Relaxed structures from a DFT study of these cases:
- N on Si's site with added H near the interface of Si3N4 on Si(001)
- N on Si's site near the interface of Si3N4 on Si(001)

They can include metastable forms and reference structures, such as a clean host or a free molecule. Learned potentials proposed many of the starting structures, and made any amorphous part.

A periodic cell (H18N73Si162, charge +1), relaxed in HSE06:
253
Lattice="11.5491 0 0 0 11.5491 0 0.5542 0.4135 28.1478" pbc="T T T"
N 6.867 3.527 0.037
Si 6.564 8.938 0.039
N 11.413 5.005 0.105
N 6.546 10.626 0.118
H 0.096 5.976 0.269
N 4.047 3.944 0.464
N 4.155 0.212 0.57
Si 9.71 0.444 0.811
Si 9.93 4.537 0.985
Si 9.725 8.464 0.964
Si 2.492 3.462 1.149
Si 5.646 3.796 1.221
Si 2.548 11.516 1.24
Si 2.824 7.716 1.363
Si 5.641 11.401 1.414
Si 5.221 7.823 1.566
Si 9.964 2.35 2.232
Si 2.131 5.652 2.365
Si 9.777 6.374 2.378
Si 5.892 5.795 2.528
Si 9.638 10.187 2.496
Si 5.989 1.904 2.584
Si 2.167 9.633 2.599
Si 2.269 1.8 2.711
Si 5.723 9.668 2.945
Si 8.034 2.138 3.742
Si 0.181 6.03 3.72
Si 0.198 2.125 3.804
Si 7.885 6.029 3.789
Si 0.096 9.856 3.796
Si 3.97 5.753 3.905
Si 7.835 9.823 3.976
Si 4.145 1.91 4.069
Si 3.846 9.716 4.241
Si 0.175 4.083 5.132
Si 7.93 4.055 5.137
Si 0.158 0.201 5.22
Si 0.153 7.891 5.175
Si 7.897 0.247 5.251
Si 4.045 3.905 5.318
Si 3.947 7.676 5.34
Si 7.863 7.856 5.271
Si 4.003 0.104 5.514
Si 9.823 4.028 6.549
Si 9.806 0.153 6.643
Si 2.058 4.003 6.579
Si 6.018 4.003 6.578
Si 2.011 7.811 6.635
Si 5.935 7.803 6.62
Si 9.804 7.81 6.618
Si 2.008 0.175 6.711
Si 6.011 0.159 6.707
Si 2.033 2.129 8.008
Si 5.97 2.122 8.002
Si 9.804 2.13 7.961
Si 2.043 5.895 7.985
Si 5.965 5.895 7.985
Si 9.803 5.882 8.017
Si 2.053 9.733 7.991
Si 5.972 9.721 7.99
Si 9.799 9.737 8.001
Si 4.001 2.123 9.316
Si 4.002 5.921 9.301
Si 4.011 9.72 9.304
Si 7.891 2.125 9.356
Si 11.688 2.127 9.385
Si 7.852 5.873 9.388
Si 11.729 5.861 9.407
Si 7.865 9.703 9.385
Si 11.719 9.711 9.396
Si 7.872 0.164 10.637
Si 4.006 11.677 10.577
Si 11.713 0.159 10.659
Si 3.989 4.045 10.703
Si 4.004 7.802 10.716
Si 7.817 3.988 10.828
Si 11.752 3.987 10.849
Si 7.851 7.769 10.779
Si 11.725 7.768 10.783
Si 5.91 0.18 11.932
Si 2.12 11.715 11.964
Si 9.787 11.662 11.987
Si 9.785 4.043 12.136
Si 5.89 7.761 12.136
Si 9.785 7.756 12.131
Si 2.193 3.983 12.222
Si 5.804 3.979 12.183
Si 2.122 7.767 12.154
Si 9.793 2.039 13.302
Si 2.066 9.813 13.316
Si 5.964 9.823 13.265
Si 5.556 1.97 13.44
Si 9.786 9.745 13.357
Si 2.446 1.962 13.467
Si 5.834 5.866 13.646
Si 9.783 5.904 13.625
Si 2.151 5.885 13.677
N 4.009 1.76 14.419
Si 7.717 2.005 14.516
Si 4.035 10.066 14.536
Si 0.293 2.001 14.582
Si 7.85 9.742 14.669
Si 11.702 9.783 14.703
Si 7.79 5.855 14.956
Si 11.746 5.925 15.012
Si 4.001 5.992 15.252
Si 3.992 0.55 15.802
Si 4.09 8.287 15.948
Si 7.863 11.727 15.915
Si 11.617 11.731 16.013
Si 7.825 3.733 16.064
Si 11.721 3.778 16.08
Si 7.754 7.9 16.162
Si 11.818 8.001 16.245
H 9.602 9.837 17.125
Si 1.989 0.328 17.315
Si 5.987 0.278 17.264
Si 9.678 0.689 17.282
Si 9.78 3.142 17.274
Si 9.729 8.348 17.309
Si 3.969 4.331 17.419
Si 5.858 8.621 17.411
Si 2.341 8.744 17.353
Si 6.178 3.254 17.686
Si 1.756 3.34 17.765
N 5.898 10.256 18.06
N 2.163 10.334 18.187
N 6.267 1.592 18.435
N 1.619 1.679 18.461
N 2.758 7.46 18.491
N 5.618 7.501 18.728
N 9.799 4.008 18.859
N 1.275 4.581 18.934
H 11.568 7.239 18.86
H 6.517 10.264 18.873
N 6.685 4.377 18.956
H 6.438 6.973 18.999
N 4.007 5.089 19.224
Si 4.16 6.912 19.36
N 11.173 9.913 19.392
Si 9.959 11.171 19.387
Si 1.345 7.386 19.489
Si 9.856 8.738 19.614
Si 8.245 4.089 19.681
Si 1.288 10.207 19.728
Si 11.296 4.266 19.763
Si 0.798 1.391 20.034
N 8.805 10.097 20.133
N 10.697 0.888 20.21
Si 6.428 1.705 20.198
Si 5.403 4.304 20.164
Si 2.396 4.934 20.245
H 10.072 1.652 20.437
N 1.679 8.782 20.479
N 7.831 2.642 20.606
N 0.522 2.954 20.644
N 5.114 2.725 20.681
N 1.717 6.384 20.778
N 1.629 11.569 20.772
H 4.037 10.316 20.85
N 9.318 7.777 20.98
H 6.179 8.743 20.972
N 8.403 5.064 21.098
N 4.124 7.143 21.119
N 10.95 5.075 21.273
N 6.006 0.585 21.484
H 6.525 5.812 21.548
Si 2.567 7.764 21.492
N 5.756 5.157 21.593
Si 8.387 9.24 21.599
N 3.107 4.406 21.735
Si 9.606 6.172 21.695
N 6.655 9.258 21.708
N 4.013 10.422 21.865
Si 11.261 3.495 22.04
Si 8.328 3.594 21.993
Si 4.906 1.805 22.148
Si 4.274 5.724 22.191
Si 2.672 11.495 22.21
N 3.191 1.6 22.33
Si 5.725 10.595 22.286
N 9.802 2.766 22.363
H 11.598 8.783 22.509
Si 2.523 3.126 22.796
H 11.03 11.579 22.806
N 11.318 7.965 23.035
N 2.423 8.101 23.081
N 0.847 3.066 23.198
N 8.989 9.547 23.23
N 9.298 6.429 23.422
N 8.02 3.811 23.695
N 5.458 2.031 23.804
Si 9.834 8.091 23.832
N 2.108 10.86 23.778
N 10.903 11.535 23.814
N 8.241 0.949 23.863
Si 9.129 2.413 23.898
N 4.236 5.955 23.89
Si 1.125 7.44 23.918
N 6.076 10.826 23.992
N 1.39 5.799 24.076
H 4.441 7.936 24.227
Si 9.244 11.084 24.189
N 3.114 3.541 24.326
Si 2.679 9.272 24.293
Si 6.606 0.882 24.448
H 0.632 5.288 24.522
Si 8.407 5.327 24.483
Si 2.848 5.205 24.74
N 4.312 8.843 24.662
Si 12.015 2.762 24.828
Si 0.815 11.556 24.768
N 7.053 6.292 24.883
Si 5.502 5.644 25.011
N 10.31 2.534 25.05
Si 4.477 2.791 25.056
N 1.417 8.457 25.296
Si 5.574 9.773 25.279
N 1.317 1.5 25.52
N 10.113 8.411 25.547
N 5.236 4.143 25.773
N 11.969 4.102 25.889
N 8.813 10.835 25.857
N 9.126 4.883 26.012
N 11.912 10.727 26.14
N 6.584 1.004 26.186
Si 10.33 3.732 26.246
Si 11.676 9.053 26.248
N 3.937 1.731 26.303
N 6.991 8.835 26.276
Si 6.779 7.071 26.44
Si 8.829 9.225 26.356
N 2.828 5.331 26.476
N 4.756 10.578 26.507
N 5.199 6.517 26.552
Si 2.321 1.718 26.942
Si 5.045 0.628 26.999
H 4.051 10.032 26.981
Si 8.004 11.93 27.04
Si 4.453 5.058 27.066
Si 1.432 4.571 27.161
H 10.283 3.235 27.622
Si 8.589 5.076 27.684
N 7.795 6.577 27.687
Si 12.001 11.08 27.823
N 9.036 1.314 27.911
N 2.079 3.182 27.934
N 11.604 9.257 28.012
N 2.039 11.888 27.996
H 7.763 2.975 28.136
H 8.387 7.307 28.07
H 2.998 8.309 28.08
N 8.847 8.993 28.061

A periodic cell (H18N73Si162, net moment 1 μB), relaxed in HSE06:
253
Lattice="11.5491 0 0 0 11.5491 0 0.5542 0.4135 28.1478" pbc="T T T"
N 6.872 3.525 0.042
Si 6.56 8.936 0.033
N 11.413 5.002 0.119
N 6.545 10.624 0.123
H 0.093 5.975 0.276
N 4.048 3.937 0.474
N 4.154 0.21 0.578
Si 9.708 0.442 0.813
Si 9.924 4.537 0.985
Si 9.72 8.466 0.963
Si 2.493 3.456 1.153
Si 5.648 3.791 1.222
Si 2.546 11.51 1.242
Si 2.825 7.708 1.361
Si 5.64 11.395 1.417
Si 5.221 7.818 1.561
Si 9.963 2.349 2.231
Si 2.131 5.644 2.364
Si 9.774 6.373 2.378
Si 5.892 5.791 2.526
Si 9.636 10.185 2.498
Si 5.99 1.899 2.584
Si 2.168 9.625 2.598
Si 2.269 1.793 2.713
Si 5.722 9.659 2.944
Si 8.035 2.132 3.739
Si 0.181 6.024 3.715
Si 0.198 2.119 3.801
Si 7.884 6.024 3.786
Si 0.097 9.848 3.792
Si 3.971 5.747 3.904
Si 7.834 9.815 3.973
Si 4.146 1.904 4.068
Si 3.845 9.709 4.24
Si 7.931 4.049 5.133
Si 0.176 4.077 5.128
Si 0.16 0.194 5.213
Si 7.897 0.239 5.244
Si 0.156 7.883 5.17
Si 4.047 3.899 5.317
Si 3.949 7.669 5.339
Si 7.863 7.849 5.267
Si 4.005 0.096 5.511
Si 9.825 4.018 6.543
Si 9.807 0.142 6.63
Si 2.059 3.995 6.577
Si 6.021 3.995 6.576
Si 2.013 7.803 6.631
Si 5.937 7.796 6.617
Si 9.807 7.799 6.609
Si 2.009 0.168 6.704
Si 6.015 0.151 6.701
Si 9.806 2.115 7.949
Si 2.034 2.118 8.003
Si 5.975 2.111 7.997
Si 2.045 5.887 7.982
Si 5.97 5.888 7.982
Si 9.806 5.873 8.009
Si 2.056 9.726 7.985
Si 5.976 9.714 7.985
Si 9.802 9.727 7.985
Si 4.005 2.11 9.309
Si 7.899 2.108 9.347
Si 4.005 5.914 9.295
Si 4.015 9.715 9.297
Si 11.686 2.111 9.376
Si 7.859 5.864 9.382
Si 11.729 5.852 9.402
Si 7.875 9.694 9.371
Si 11.715 9.702 9.382
Si 4.012 11.667 10.575
Si 7.884 11.697 10.631
Si 3.993 4.032 10.69
Si 4.009 7.798 10.707
Si 11.711 11.691 10.652
Si 7.829 3.971 10.814
Si 11.748 3.971 10.834
Si 7.861 7.765 10.766
Si 11.724 7.766 10.77
Si 5.924 11.707 11.922
Si 2.117 11.693 11.954
Si 9.793 11.654 11.993
Si 9.79 4.033 12.135
Si 2.119 7.765 12.134
Si 5.904 7.757 12.117
Si 9.79 7.754 12.127
Si 2.188 3.961 12.194
Si 5.819 3.957 12.157
Si 9.799 2.033 13.312
Si 2.077 9.799 13.319
Si 5.964 9.808 13.27
Si 2.442 1.941 13.444
Si 5.571 1.948 13.418
Si 9.792 9.737 13.366
Si 2.143 5.872 13.623
Si 5.856 5.852 13.595
Si 9.79 5.901 13.62
N 4.013 1.689 14.346
Si 7.719 2.005 14.526
Si 0.305 2.005 14.591
Si 4.041 10.031 14.559
Si 7.852 9.736 14.677
Si 11.713 9.774 14.71
Si 7.794 5.849 14.946
Si 11.76 5.92 14.998
Si 4.007 5.887 15.142
Si 3.997 0.554 15.795
Si 4.094 8.207 15.937
Si 7.859 11.725 15.924
Si 11.632 11.729 16.015
Si 7.841 3.736 16.075
Si 11.737 3.785 16.091
Si 7.755 7.891 16.167
Si 11.841 7.989 16.252
Si 3.984 3.956 16.777
H 9.619 9.821 17.113
Si 2.011 0.333 17.315
Si 5.971 0.285 17.265
Si 9.686 0.694 17.273
Si 9.798 3.157 17.271
Si 9.742 8.332 17.307
Si 5.847 8.598 17.419
Si 2.373 8.726 17.371
Si 6.156 3.279 17.661
Si 1.813 3.37 17.747
N 5.866 10.25 18.038
N 2.179 10.332 18.184
N 6.232 1.607 18.43
N 1.653 1.695 18.449
N 2.784 7.48 18.532
N 5.637 7.515 18.765
N 9.816 4.017 18.857
H 11.594 7.248 18.891
H 6.42 10.252 18.896
N 6.664 4.381 18.958
N 1.334 4.58 18.954
H 6.441 6.93 18.955
N 4.031 5.157 19.443
Si 4.185 6.896 19.414
N 11.188 9.913 19.384
Si 9.974 11.17 19.373
Si 1.373 7.392 19.523
Si 9.874 8.738 19.613
Si 8.241 4.093 19.663
Si 1.304 10.21 19.729
Si 11.336 4.274 19.757
Si 0.819 1.403 20.016
N 8.824 10.1 20.131
N 10.716 0.893 20.181
Si 6.413 1.732 20.195
Si 5.387 4.351 20.198
Si 2.472 4.956 20.267
H 10.09 1.664 20.379
N 1.686 8.8 20.511
N 7.838 2.642 20.592
N 0.522 2.95 20.644
N 5.121 2.754 20.709
N 1.747 6.398 20.813
N 1.642 11.581 20.767
H 4.016 10.28 20.877
N 9.328 7.781 20.982
H 6.16 8.711 21.021
N 8.411 5.065 21.084
N 4.166 7.211 21.19
N 10.962 5.079 21.272
N 6.001 0.602 21.489
Si 2.592 7.781 21.518
H 6.537 5.822 21.632
Si 8.388 9.246 21.589
N 5.787 5.147 21.676
Si 9.612 6.169 21.685
N 6.658 9.277 21.704
N 3.092 4.421 21.809
N 4.011 10.431 21.885
Si 11.262 3.494 22.034
Si 8.325 3.598 21.978
Si 4.904 1.827 22.155
Si 4.285 5.742 22.215
Si 2.672 11.51 22.215
Si 5.724 10.611 22.282
N 3.189 1.611 22.354
N 9.8 2.769 22.36
H 11.6 8.768 22.49
Si 2.518 3.139 22.824
H 11.024 11.59 22.809
N 11.315 7.972 23.046
N 2.411 8.113 23.106
N 0.837 3.064 23.209
N 8.983 9.554 23.229
N 9.289 6.434 23.416
N 8.021 3.817 23.689
N 5.451 2.042 23.82
Si 9.825 8.097 23.825
N 2.1 10.873 23.788
N 10.895 11.542 23.817
N 8.235 0.956 23.869
Si 9.127 2.421 23.89
N 4.222 5.966 23.924
Si 1.118 7.449 23.931
N 6.071 10.836 23.997
N 1.375 5.81 24.111
Si 9.236 11.089 24.186
H 4.423 7.939 24.25
Si 2.67 9.284 24.304
N 3.09 3.541 24.371
Si 6.6 0.892 24.452
H 0.614 5.3 24.549
Si 8.401 5.331 24.474
N 4.301 8.849 24.683
Si 12.009 2.765 24.834
Si 2.838 5.213 24.757
Si 0.805 11.561 24.771
N 7.047 6.292 24.893
Si 5.495 5.645 25.023
N 10.302 2.536 25.053
Si 4.469 2.797 25.07
N 1.41 8.467 25.313
Si 5.568 9.781 25.279
N 1.305 1.501 25.535
N 10.105 8.411 25.548
N 5.235 4.143 25.791
N 11.961 4.097 25.907
N 8.807 10.838 25.859
N 9.121 4.889 26.01
N 11.893 10.735 26.145
N 6.582 1.008 26.195
Si 10.319 3.732 26.245
Si 11.665 9.059 26.25
N 3.933 1.729 26.318
N 6.989 8.836 26.282
Si 6.777 7.07 26.447
Si 8.824 9.226 26.354
N 2.822 5.337 26.5
N 4.762 10.579 26.52
N 5.2 6.516 26.573
Si 2.316 1.717 26.946
Si 5.044 0.63 27.006
H 4.046 10.036 26.979
Si 8.001 11.93 27.041
Si 4.449 5.06 27.078
Si 1.429 4.569 27.172
H 10.255 3.235 27.621
Si 8.588 5.077 27.68
N 7.795 6.579 27.696
Si 11.996 11.081 27.826
N 9.031 1.31 27.92
N 2.074 3.177 27.946
N 11.599 9.26 28.016
N 2.035 11.884 28.001
H 7.77 2.973 28.138
H 8.393 7.308 28.07
H 2.996 8.302 28.08
N 8.844 8.994 28.061

A periodic cell (H18N73Si162, charge -1), relaxed in HSE06:
253
Lattice="11.5491 0 0 0 11.5491 0 0.5542 0.4135 28.1478" pbc="T T T"
N 6.872 3.529 0.039
Si 6.562 8.94 0.032
N 11.413 5.007 0.121
N 6.548 10.627 0.123
H 0.093 5.979 0.281
N 4.048 3.938 0.473
N 4.155 0.215 0.578
Si 9.708 0.446 0.811
Si 9.925 4.541 0.987
Si 9.722 8.47 0.96
Si 2.494 3.458 1.153
Si 5.649 3.791 1.22
Si 2.547 11.512 1.24
Si 2.826 7.707 1.354
Si 5.641 11.397 1.416
Si 5.221 7.818 1.556
Si 9.963 2.35 2.23
Si 2.132 5.643 2.359
Si 9.775 6.376 2.376
Si 5.892 5.791 2.521
Si 9.637 10.187 2.493
Si 5.991 1.899 2.581
Si 2.17 9.624 2.59
Si 2.271 1.793 2.71
Si 5.721 9.659 2.939
Si 8.035 2.129 3.737
Si 0.183 6.021 3.71
Si 0.199 2.116 3.798
Si 7.883 6.02 3.78
Si 0.1 9.846 3.784
Si 3.972 5.743 3.9
Si 7.833 9.813 3.965
Si 4.148 1.9 4.066
Si 3.845 9.705 4.234
Si 7.932 4.045 5.129
Si 0.178 4.073 5.123
Si 0.162 0.188 5.207
Si 7.897 0.234 5.238
Si 0.159 7.88 5.159
Si 4.048 3.895 5.313
Si 3.95 7.665 5.333
Si 7.862 7.845 5.257
Si 4.006 0.091 5.508
Si 9.827 4.011 6.535
Si 9.808 0.13 6.62
Si 2.06 3.989 6.573
Si 6.022 3.989 6.573
Si 2.013 7.798 6.624
Si 5.939 7.791 6.609
Si 9.808 7.791 6.59
Si 6.016 0.142 6.697
Si 2.01 0.159 6.7
Si 9.808 2.103 7.936
Si 2.035 2.11 7.998
Si 5.977 2.103 7.992
Si 2.045 5.883 7.975
Si 5.972 5.884 7.975
Si 9.809 5.871 7.992
Si 2.056 9.717 7.981
Si 5.978 9.705 7.981
Si 9.804 9.71 7.969
Si 4.006 2.099 9.302
Si 7.904 2.093 9.337
Si 4.007 5.911 9.286
Si 4.016 9.701 9.291
Si 11.684 2.096 9.366
Si 7.867 5.861 9.367
Si 11.724 5.851 9.389
Si 7.884 9.674 9.36
Si 11.71 9.683 9.371
Si 4.014 11.653 10.566
Si 7.895 11.675 10.616
Si 11.705 11.67 10.637
Si 3.995 4.027 10.674
Si 4.011 7.788 10.709
Si 7.841 3.966 10.79
Si 11.737 3.966 10.81
Si 7.86 7.752 10.765
Si 11.732 7.756 10.774
Si 2.107 11.647 11.931
Si 5.939 11.656 11.899
Si 9.795 11.645 11.991
Si 5.839 3.949 12.121
Si 9.79 4.026 12.129
Si 5.905 7.748 12.123
Si 9.792 7.745 12.124
Si 2.127 7.764 12.146
Si 2.17 3.957 12.157
Si 5.585 1.922 13.342
Si 9.8 2.028 13.314
Si 5.919 9.788 13.293
Si 2.43 1.921 13.365
Si 9.798 9.728 13.366
Si 2.138 9.79 13.352
Si 2.154 5.847 13.611
Si 5.847 5.825 13.584
Si 9.79 5.893 13.623
N 4.013 1.648 14.186
Si 7.711 2.001 14.52
Si 0.318 2.005 14.583
Si 7.843 9.733 14.657
Si 11.734 9.769 14.693
Si 4.057 10.14 14.659
Si 7.784 5.842 14.944
Si 11.771 5.911 14.995
Si 4.005 5.773 15.146
Si 4.085 8.178 15.872
Si 7.833 11.716 15.916
Si 3.991 1.187 15.97
Si 11.655 11.723 16.002
Si 7.828 3.729 16.084
Si 11.759 3.779 16.102
Si 7.742 7.896 16.161
Si 11.852 7.99 16.247
Si 3.979 3.582 16.712
H 9.622 9.815 17.113
Si 5.925 0.326 17.252
Si 2.035 0.364 17.32
Si 9.689 0.688 17.252
Si 9.802 3.158 17.265
Si 9.742 8.324 17.293
Si 5.805 8.61 17.384
Si 2.403 8.733 17.356
Si 6.15 3.267 17.696
Si 1.83 3.354 17.784
N 5.786 10.271 17.984
N 2.194 10.344 18.176
N 6.284 1.591 18.465
N 1.599 1.683 18.479
N 2.796 7.496 18.539
N 5.636 7.563 18.773
N 9.82 4.018 18.861
H 11.601 7.26 18.898
H 6.228 10.275 18.902
N 6.674 4.389 18.974
N 1.341 4.582 18.974
H 6.459 7.01 18.976
Si 4.197 6.916 19.42
N 11.193 9.922 19.378
Si 9.971 11.175 19.363
N 4.044 5.187 19.478
Si 1.384 7.409 19.521
Si 9.882 8.74 19.601
Si 8.247 4.099 19.671
Si 1.313 10.221 19.714
Si 11.34 4.276 19.762
Si 0.787 1.398 20.033
N 8.826 10.097 20.12
N 10.687 0.881 20.22
Si 6.431 1.736 20.209
Si 5.394 4.365 20.205
Si 2.484 4.977 20.27
H 10.059 1.652 20.414
N 1.691 8.817 20.514
N 7.847 2.653 20.616
N 5.132 2.763 20.718
N 0.503 2.947 20.656
N 1.755 6.417 20.817
N 1.632 11.584 20.778
H 4.007 10.262 20.891
N 9.337 7.79 20.984
H 6.161 8.723 21.021
N 8.416 5.078 21.092
N 4.177 7.236 21.205
N 10.968 5.09 21.279
N 6.005 0.61 21.505
Si 2.599 7.797 21.517
H 6.539 5.831 21.648
Si 8.393 9.254 21.577
N 5.793 5.152 21.695
Si 9.618 6.179 21.685
N 6.661 9.287 21.705
N 3.088 4.434 21.819
N 4.011 10.44 21.894
Si 11.26 3.508 22.041
Si 8.324 3.616 21.99
Si 4.904 1.837 22.157
Si 4.288 5.755 22.214
Si 2.667 11.519 22.212
Si 5.726 10.619 22.285
N 3.189 1.619 22.36
N 9.799 2.792 22.382
H 11.601 8.757 22.462
Si 2.517 3.149 22.826
H 11.023 11.6 22.808
N 11.317 7.983 23.048
N 2.412 8.125 23.107
N 0.836 3.075 23.216
N 8.984 9.566 23.226
N 9.289 6.445 23.42
N 8.015 3.829 23.705
N 5.45 2.049 23.826
Si 9.826 8.109 23.819
N 2.101 10.883 23.794
N 10.894 11.554 23.817
N 8.234 0.967 23.876
Si 9.123 2.435 23.902
N 4.222 5.977 23.929
Si 1.12 7.46 23.93
N 6.073 10.842 24.002
N 1.374 5.821 24.118
H 4.421 7.948 24.25
Si 9.235 11.098 24.183
Si 2.671 9.294 24.303
N 3.089 3.549 24.376
Si 6.598 0.9 24.453
H 0.612 5.311 24.549
Si 8.403 5.343 24.478
N 4.3 8.856 24.688
Si 12.006 2.772 24.838
Si 2.839 5.222 24.757
Si 0.804 11.569 24.77
N 7.047 6.301 24.899
Si 5.495 5.652 25.024
N 10.299 2.541 25.065
Si 4.468 2.805 25.071
N 1.412 8.475 25.315
Si 5.567 9.788 25.28
N 1.302 1.508 25.538
N 10.105 8.419 25.545
N 5.236 4.151 25.794
N 11.961 4.104 25.911
N 8.807 10.844 25.857
N 9.125 4.902 26.015
N 11.89 10.742 26.144
N 6.582 1.015 26.198
Si 11.665 9.066 26.247
N 3.933 1.736 26.32
Si 10.32 3.742 26.251
N 6.99 8.841 26.284
Si 8.825 9.233 26.351
N 2.823 5.344 26.503
Si 6.777 7.076 26.451
N 4.764 10.585 26.523
N 5.201 6.523 26.578
Si 2.315 1.722 26.945
Si 5.044 0.637 27.006
H 4.043 10.044 26.977
Si 8.001 11.934 27.04
Si 4.449 5.065 27.079
Si 1.431 4.575 27.174
H 10.255 3.246 27.627
Si 8.588 5.084 27.683
N 7.794 6.584 27.701
Si 11.996 11.086 27.824
N 9.031 1.315 27.919
N 2.073 3.182 27.947
N 11.601 9.264 28.014
N 2.036 11.888 27.999
H 7.769 2.977 28.131
H 8.394 7.313 28.072
H 2.996 8.299 28.073
N 8.846 8.999 28.059
